At the MACE-MPA-0 (machine-learned potential) level, an orthorhombic nickel germanide(100) slab (10.8 Å film) shows a surface energy of 1.56 J m⁻².
According to DFT (PBEsol), a RuCoGeSi(001) slab (space group P2_1, #4) (14.1 Å film) has an average DOS within approximately ±0.2 eV of the Fermi level of 0.666 states/eV per atom, a spin polarization near E_F of -14.64 % and a maximum atom-resolved spin moment of 0.829 μB.
At the DFT (r2SCAN) level, AlBN2 (space group Cm, #8) shows a mean interatomic distance between aluminum and its 4 nearest neighbouring atoms of 1.903 angstrom.
According to DFT (r2SCAN), a HfCoNiSi2(010) slab (space group C2/m, #12) (5.5 Å film) has an average nearest-neighbor distance ⟨d_NN⟩ of 2.313 angstrom, a distance between the top and bottom atomic planes of the slab of 4.122 angstrom and a minimum interatomic distance of 2.163 angstrom.
According to RPBE, a Ru3Ga(0001) slab (space group P6_3/mmc, #194) (8.7 Å film) has an average DOS within approximately ±0.2 eV of the Fermi level of 1.325 states/eV per atom, a spin polarization near E_F of 4.66 % and a maximum atom-resolved spin moment of 0.395 μB.
At the DFT (PBEsol) level, a NiCu2(010) slab (space group Immm, #71) (7.0 Å film) shows a surface energy of 2.16 J m⁻².
According to DFT (r2SCAN), a neutral O interstitial in half-Heusler LuNiSb (space group F-43m) (24-atom cell) has a maximum host-atom displacement of 0.477 angstrom.
At the DFT (r2SCAN) level, Ta2TiVO8 (space group Cm, #8) shows an average DOS within approximately ±0.4 eV of the Fermi level of 0.255 states/eV per atom, a spin polarization near E_F of 56.49 % and a maximum atom-resolved spin moment of 1.517 μB.
According to DFT (PBE), a neutral Ga monovacancy in In2GaAlN4 (space group Pm, #6) (32-atom cell) has an average outward movement of the atoms coordinating the defect site of 0.351 angstrom and a maximum host-atom displacement of 0.419 angstrom.
According to DFT (PBEsol), the (100) surface of Pb6S3Se2Te (space group C2/m) (19.2 Å film) has a surface energy of 0.43 J m⁻².
According to DFT (PBE), a Ga2CO(11-20) slab (space group P3m1, #156) (8.3 Å film) has an average nearest-neighbor distance ⟨d_NN⟩ of 1.946 angstrom, a distance between the top and bottom atomic planes of the slab of 7.023 angstrom and a minimum interatomic distance of 1.902 angstrom.
According to TPSS, substitutional Ca on the Sr site in SrPtAs (space group P6_3/mmc, #194) (25% Ca) (remark: doubtful) has an average DOS within approximately ±0.4 eV of the Fermi level of 0.530 states/eV per atom.